dehydroxylated pyrophyllite (Al2Si4O11) in P-1, -1.5% uniaxial strain along [010]
functional: HSE06+D3(BJ)
lowest zone-center optical phonon frequency (negative if imaginary): 60.32 cm-1

monoclinic KSeO₂Br in No. 11
functional: DFT (LDA)
remark: doubtful
electron effective mass m*: 0.50 mₑ

monoclinic InGa₂TeSSe in No. 8
functional: MACE-MPA-0+D3(BJ) (machine-learned potential)
V/N: 27.0 Å³/atom

tetragonal ordered In₀.₄Ga₀.₆N in No. 119
functional: DFT-r2SCAN
remark: doubtful
mh* (harmonic average over directions): 0.253 mₑ

tetragonal Ca₄Cu₄SbAs₃ in No. 107, at 20 gigapascals
functional: DFT-r2SCAN
lowest zone-center optical phonon frequency (negative if imaginary): 80.15 cm-1

orthorhombic LaPdIn₂Si in No. 44
functional: optB86b-vdW
electronic density of states near the Fermi level (within about 0.2 eV): 0.267 states/eV per atom

hexagonal Nb₄RuAlC₂ in No. 187
functional: DFT-r2SCAN
enthalpy of formation: -0.54 eV atom⁻¹

cubic Cd₄LaY in No. 216
functional: WC
enthalpy of formation: -0.33 eV atom⁻¹

VNb2 in I4/mmm
functional: DFT-r2SCAN
V/N: 16.5 Å³/atom

rhombohedral MgAl₂B₆ in No. 166
functional: DFT (LDA)
electronic density of states near the Fermi level (within about 0.4 eV): 0.101 states/eV per atom
GH: 139.4 GPa
E_VRH: 336.6 GPa
highest Γ-point phonon frequency of the simulation cell: 968.9 cm-1
mixing energy relative to AlB₂ and MgB₂ in the P6/mmm structure: -38.24 meV/atom
ν (Hill average): 0.207

Mg2Pd2Al in Immm
functional: DFT-r2SCAN
electronic density of states near the Fermi level (within about 0.2 eV): 0.358 states/eV per atom
intraband plasma frequency ωp (isotropic average): 6.756 eV
direction-averaged resistivity scaling figure of merit (ρ0λ): 10.45 10⁻¹⁶ Ω m²

trigonal BaIrAsO₆ in No. 149
functional: DFT (LDA)
lowest zone-center optical phonon frequency (negative if imaginary): 93.81 cm-1

BeMg4S4Te in R3m
functional: DFT-r2SCAN
ρ: 2.619 g/cm3
average distance from each atom to its closest neighbor: 2.384 Å
unit-cell parameter a: 4.002 Å
cell parameter along the c axis: 49.66 Å
⟨d⟩ from the Mg site to its 4 NNs: 2.510 Å

trigonal WSTe in No. 164
functional: rVV10
calculated bandgap energy: 0.00 eV

orthorhombic CdHg₃STe₃ in No. 38
functional: DFT-PBEsol
remark: without LO-TO splitting
top zone-centre optical mode: 220 cm-1

LiAlS2 in P3m1
functional: DFT-PBEsol
mh* (harmonic average over directions): 0.821 mₑ
GH: 17.51 GPa
E_VRH: 48.10 GPa
elastic constant C11: 137.3 GPa
elastic constant C12: 43.91 GPa

LiGa2Ge in P4/mmm
functional: WC
electronic density of states near the Fermi level (within about 0.2 eV): 0.294 states/eV per atom

rhombohedral HgMg₃Te₃Se in No. 160
functional: DFT (LDA)
remark: doubtful: it includes the strain energy of another functional's geometry
enthalpy of formation: -0.72 eV atom⁻¹

cubic Cu₆AsN in No. 225
functional: BLYP
enthalpy of formation: 0.35 eV atom⁻¹

rhombohedral Ti₃Co₂PtGe₃ in No. 155
functional: PET-OMat-S (machine-learned potential)
enthalpy of formation: -0.61 eV atom⁻¹

MgHfAg2 in Fm-3m
functional: DFT-HSE06
enthalpy of formation: -0.04 eV atom⁻¹

tetragonal BNbO₄ in No. 82, using the BVO₄ cell parameters
functional: DFT-PBEsol
lowest zone-center optical phonon frequency (negative if imaginary): 84.64 cm-1

TiGaSi in Cmcm
functional: DFT (LDA)
electronic density of states near the Fermi level (within about 0.2 eV): 0.526 states/eV per atom

monoclinic AlInB₂PAs₃ in No. 8
functional: DFT-HSE06
calculated bandgap energy: 0.85 eV

hexagonal Ta₅VN₆ in No. 174
functional: PET-OMAD-S (machine-learned potential)
elastic constant C44: 198.0 GPa
ν (Hill average): 0.252
speed of sound (longitudinal, polycrystalline): 6.337 km s⁻¹
polycrystalline transverse sound velocity: 3.648 km s⁻¹
Debye temperature ΘD from the average sound velocity: 544.0 K

Ti4WCu3 in P4/mmm
functional: DFT-r2SCAN
enthalpy of formation: -0.07 eV atom⁻¹

tetragonal Ba₂InO₃Cl in No. 129
functional: WC
calculated smallest direct gap: 2.491 eV

wolframite-type gallium tantalate
functional: DFT-PBEsol
electron effective mass m*: 0.90 mₑ

PbSn2ZnSe4 in Cm
functional: r2SCAN+rVV10+SOC
V/N: 27.7 Å³/atom

γ''-NbNi₃, uniaxially strained by +2% along [001]
functional: DFT-r2SCAN
mean ε_trans: -0.643 %

monoclinic Cu₂CdSiO₄ in No. 12
functional: DFT-r2SCAN
enthalpy of formation: -1.47 eV atom⁻¹

tetragonal Sr₂AuAl₇ in No. 115
functional: SCAN
electronic density of states near the Fermi level (within about 0.2 eV): 0.228 states/eV per atom